Computed values

DFT (r2SCAN) gives Pb₄SrTe₅ (#166) a density of 7.257 g/cm³, a mean distance to the nearest neighbour of 3.283 Å, a lattice constant a of 4.649 Å, a lattice constant c of 57.01 Å and a mean distance from the Pb site to its 6 nearest neighbours of 3.277 Å. HSE06+D3 gives neon (#229) a density of 1.774 g/cm³. In the lab, Ne (solid, Fm-3m) shows a density of 1.45 g/cm³. r2SCAN+D3(BJ) gives BiPOS₂ (#129) a density of 5.899 g/cm³, a mean distance to the nearest neighbour of 2.271 Å, a lattice constant a of 3.726 Å, a lattice constant c of 12.98 Å and a mean distance from the P site to its first shell of neighbours of 2.064 Å. DFT (PBEsol) predicts that MnAgGa₂Te₄ (#121) has a density of 5.644 g/cm³, a mean distance to the nearest neighbour of 2.655 Å, a lattice constant a of 6.255 Å, a lattice constant c of 12.22 Å and a mean distance from the Ga site to its 4 nearest neighbours of 2.701 Å. DFT (r2SCAN) gives Bi₅As₄Te (#71) a density of 8.607 g/cm³, a mean distance to the nearest neighbour of 2.933 Å, a lattice constant a of 4.170 Å, a lattice constant b of 6.074 Å, a lattice constant c of 22.43 Å and a mean distance from the Bi site to its 6 nearest neighbours of 3.059 Å. DFT (PBEsol) gives CoFe₆ (#166) a density of 9.485 g/cm³, a mean distance to the nearest neighbour of 2.396 Å, a lattice constant a of 2.406 Å, a lattice constant c of 41.28 Å and a mean distance from the Fe site to its 12 nearest neighbours of 2.405 Å. DFT (PBEsol) gives MnGa₄ (#229) (+1% biaxial strain parallel to (110)) (remark: not the ground state) a density of 6.528 g/cm³, a mean distance to the nearest neighbour of 2.396 Å, a shortest distance from Mn to its first shell of neighbours of 2.386 Å, a longest distance from Mn to its first shell of neighbours of 2.410 Å and a strain normal to the (110) plane of -0.559 %. DFT (r2SCAN) predicts that FePdNi (#187) has a density of 9.645 g/cm³, a mean distance to the nearest neighbour of 2.449 Å, a lattice constant a of 4.114 Å, a lattice constant c of 2.596 Å and a shortest distance from Pd to another atom of 2.596 Å. DFT (r2SCAN) predicts that CoCu₃Ni₄ (#123) has a density of 9.253 g/cm³, a mean distance to the nearest neighbour of 2.470 Å, a lattice constant a of 2.487 Å, a lattice constant c of 14.05 Å and a mean distance from the Cu site to its 12 nearest neighbours of 2.496 Å. DFT (r2SCAN) predicts that SrCaFeGeO6 (F-43m) has a density of 5.327 g/cm³, a mean distance to the nearest neighbour of 2.048 Å, a lattice constant a of 7.601 Å and a mean distance from the Ge site to its 6 nearest neighbours of 1.885 Å. DFT (r2SCAN) predicts that Hf₃Si (#63) has a density of 12.25 g/cm³, a mean distance to the nearest neighbour of 2.908 Å, a lattice constant a of 5.834 Å, a lattice constant b of 10.87 Å, a lattice constant c of 4.821 Å and a mean distance from the Si site to its 12 nearest neighbours of 2.992 Å. DFT (r2SCAN) predicts that BeZnSi₂P₄ (#42) has a density of 2.993 g/cm³ and a mean distance to the nearest neighbour of 2.208 Å. hybrid DFT (HSE06) gives MgHg2Zn3Te6 (Pmm2) a density of 6.032 g/cm³, a mean distance to the nearest neighbour of 2.721 Å, a lattice constant a of 4.476 Å, a lattice constant b of 4.481 Å, a lattice constant c of 19.04 Å and a mean distance from the Hg site to its 4 nearest neighbours of 2.822 Å. HSE06+D3 gives ordered In₂S₂Te₀.₅Se₀.₅ (#8) a density of 5.228 g/cm³, a mean distance to the nearest neighbour of 2.544 Å, a lattice constant a of 19.14 Å, a lattice constant b of 3.890 Å, a lattice constant c of 6.795 Å and a β of the conventional cell of 94.52 °. DFT (r2SCAN) predicts that CdCu4O5 (I4/mmm) has a density of 7.266 g/cm³, a mean distance to the nearest neighbour of 2.010 Å, a lattice constant a of 3.108 Å, a lattice constant c of 21.12 Å and a mean distance from the Cu site to its 6 nearest neighbours of 2.149 Å. DFT (r2SCAN) predicts that La₅OsSe₄ (#87) has a density of 6.872 g/cm³, a mean distance to the nearest neighbour of 2.908 Å, a lattice constant a of 9.625 Å, a lattice constant c of 6.264 Å and a mean distance from the Os site to its 6 nearest neighbours of 2.893 Å. DFT (r2SCAN) gives CaAu₅Ga₂ (#71) a density of 12.28 g/cm³, a mean distance to the nearest neighbour of 2.599 Å, a lattice constant a of 4.076 Å, a lattice constant b of 7.207 Å, a lattice constant c of 10.72 Å and a mean distance from the Ga site to its 7 nearest neighbours of 2.670 Å. DFT (PBEsol) gives CuNi₃S₄ (#215) a density of 4.920 g/cm³, a mean distance to the nearest neighbour of 2.208 Å, a lattice constant a of 4.989 Å and a mean distance from the Cu site to its 4 nearest neighbours of 2.269 Å. DFT (PBEsol) gives Pb₃SnZn₂Te₆ (#156) a density of 7.761 g/cm³, a mean distance to the nearest neighbour of 3.019 Å, a lattice constant a of 4.329 Å, a lattice constant c of 21.58 Å and a mean distance from the Zn site to its 6 nearest neighbours of 2.905 Å. DFT (r2SCAN) predicts that PbSi6CGe6 (R3m) has a density of 4.652 g/cm³, a mean distance to the nearest neighbour of 2.362 Å, a lattice constant a of 3.883 Å, a lattice constant c of 67.54 Å and a mean distance from the Pb site to its first shell of neighbours of 2.305 Å. DFT (r2SCAN) predicts that Ba₂OHI (#2) (ordered P-1 structure with 57% unlike-atom pairs) has a density of 4.744 g/cm³, a mean distance to the nearest neighbour of 2.728 Å, a lattice constant a of 7.355 Å, a lattice constant b of 9.013 Å and a lattice constant c of 9.699 Å. r2SCAN+D3(BJ) predicts that C₁₂H₆Se₆ (#15) (external pressure of 2 GPa) has a density of 3.255 g/cm³, a mean distance to the nearest neighbour of 1.357 Å, a shortest distance from Se to its first shell of neighbours of 1.849 Å and a longest distance from Se to its first shell of neighbours of 1.920 Å. DFT (r2SCAN) gives ScPt₅Ga₂ (#139) a density of 15.76 g/cm³, a mean distance to the nearest neighbour of 2.667 Å, a lattice constant a of 4.035 Å, a lattice constant c of 15.01 Å and a mean distance from the Ga site to its 12 nearest neighbours of 2.712 Å. DFT (r2SCAN) gives HfV₂SiC₄ (#156) a density of 6.117 g/cm³, a mean distance to the nearest neighbour of 1.938 Å, a lattice constant a of 3.318 Å, a lattice constant c of 10.15 Å and a mean distance from the V site to its 4 nearest neighbours of 1.949 Å.